{"formula": "Ge(C2H2O3)(OH)3⁻ (aq)", "case": "trigonal bipyramidal, singlet, ligand bound by 1 alcohol O and 1 carboxyl O; ligand, in any protonation state: glycolate", "xc": "ωB97M-V/SMD//B3LYP-D4 with no outer waters", "bond order (Wiberg) of Ge with the ligand's alcohol O": 0.67, "Wiberg bond index (WBI) for Ge–O(carboxyl)": 0.40, "minimum Ge–OH Wiberg bond order": 0.65, "maximum Ge–OH Wiberg bond index": 0.72}